Calculated properties

non-crystalline Al<sub>2</sub>O<sub>3</sub> on the (-201) plane of beta-phase Ga<sub>2</sub>O<sub>3</sub>, O atom (bonded to 3 Al at 1.71 to 1.95 Å; 2.1 Å from the defect's centre; 0.9 Å into the amorphous Al2O3 from the interface) at an O vacancy (charge +2; 1.9 Å into the amorphous Al2O3 from the interface) in a stack by PBEsol ΔSCF on HSE06 geometries (remark: atoms' shifts narrowly missed their lab check; one small model of the interface; the glass has partly ordered; includes this model's interface dipole) -> ΔE<sub>B</sub>(O 1s) relative to the mean line in defect-free β-Ga<sub>2</sub>O<sub>3</sub> 0.78 eV, initial-state part of the O 1s shift (relative to the mean line inside the β-Ga2O3 without the defect) -0.08 eV, final-state (screening) part of the O 1s shift (relative to the mean line inside the β-Ga2O3 without the defect) 0.86 eV